DFT results

[r²SCAN+D3(BJ)] BiTaTe4 [C2/m]: density ρ = 7.781 g/cm^3, average nearest-neighbor distance ⟨d_NN⟩ = 2.847 Å, cell length a = 14.63 Å, b lattice parameter = 3.988 Å, length of lattice vector c = 7.468 Å, ∠(a, c) of the conventional cell = 118.1 degrees
[r²SCAN] Mn2Mo [C2/m] (remark: doubtful): density ρ = 8.025 g/cm^3, average nearest-neighbor distance ⟨d_NN⟩ = 2.581 Å, cell length a = 8.923 Å, b lattice parameter = 4.346 Å, length of lattice vector c = 5.256 Å, ∠(a, c) of the conventional cell = 123.3 degrees
[GGA-PBEsol] Cs2NpI6 [Fm-3m]: density ρ = 5.212 g/cm^3, average nearest-neighbor distance ⟨d_NN⟩ = 3.224 Å, cell length a = 11.72 Å, mean distance between the I site and its first-shell neighbors = 2.961 Å
[r²SCAN+rVV10] YAgSTe [R-3m]: density ρ = 5.820 g/cm^3, average nearest-neighbor distance ⟨d_NN⟩ = 2.762 Å, cell length a = 4.490 Å, length of lattice vector c = 34.95 Å, average nearest-neighbor distance at the 4-coordinate Ag site = 2.881 Å
[r²SCAN+rVV10] V2SSe3 [Pmn21]: density ρ = 5.108 g/cm^3, average nearest-neighbor distance ⟨d_NN⟩ = 2.402 Å, cell length a = 3.335 Å, b lattice parameter = 5.919 Å, length of lattice vector c = 12.21 Å, average nearest-neighbor distance at the 6-coordinate V site = 2.463 Å
[r²SCAN] Sr8AgN4 [R-3m]: density ρ = 3.804 g/cm^3, average nearest-neighbor distance ⟨d_NN⟩ = 2.656 Å, cell length a = 7.726 Å, length of lattice vector c = 21.91 Å, average nearest-neighbor distance at the 6-coordinate Ag site = 3.201 Å
[r²SCAN] Pb3C [Cmme]: density ρ = 10.02 g/cm^3, average nearest-neighbor distance ⟨d_NN⟩ = 2.589 Å, cell length a = 6.539 Å, b lattice parameter = 17.37 Å, length of lattice vector c = 3.696 Å, mean distance between the Pb site and its first-shell neighbors = 3.273 Å
[HSE] Ba3CaS4 [P4/mmm]: density ρ = 3.920 g/cm^3, average nearest-neighbor distance ⟨d_NN⟩ = 3.015 Å, cell length a = 4.441 Å, length of lattice vector c = 12.46 Å, average nearest-neighbor distance at the 6-coordinate S site = 3.133 Å